## an interstitial O2 molecule in amorphous In-Ga oxide (In:Ga = 1:5), at a site beside a void where it rests at charge 0 as a triplet O2 molecule, with O bonded to no metal, and O bonded to no metal
DD-PBE0 results
remark: a learned potential made the glass; not checked against measurements, and a related check on crystals missed; one site in one model
effective Hubbard correlation energy U of the defect: 0.72 eV

## Ga vacancy near the pseudomorphic Al0.25Ga0.75N/GaN(0001) interface, interface 2: N-polar GaN(000-1) in contact with Al0.25Ga0.75N, site 1.0 Å into Al0.25Ga0.75N with 4 N neighbours
TASK results
remark: one site in one model; a broken-symmetry spin state; the same calculation in HSE06 missed its lab check
spacing of the (q/q−1) and (q+1/q) charge transition levels, U_eff = ε(q/q−1) − ε(q+1/q), at q = 0: 0.86 eV

## carbon substituted for silicon near the interface of SiO2 with the (11-20) face of 4H-SiC, z = 2.0 Å into a-SiO2 (z = 0 at interface 2), bonding neighbors: 1 C, 3 O
HISS results
remark: one site in one model; includes a wider rearrangement of the stack; its depth differs with its charge; the same calculation in HSE06 missed its lab check
spacing of the (q/q−1) and (q+1/q) charge transition levels, U_eff = ε(q/q−1) − ε(q+1/q), at q = +1: 1.69 eV

## near-interfacial oxygen vacancy in the Al2O3/In0.5Ga0.5As(110) system, 2.5 Å into the amorphous Al2O3 from interface 2, the lower (110) face of In0.5Ga0.5As against Al2O3, at a site bonded to 3 Al
r2SCAN results
remark: one site in one model; includes a wider rearrangement of the stack; not converged with the cell's size; a lower structure may be missing; the same calculation in HSE06 missed its lab check
spacing of the (q/q−1) and (q+1/q) charge transition levels, U_eff = ε(q/q−1) − ε(q+1/q), at q = +1: -1.37 eV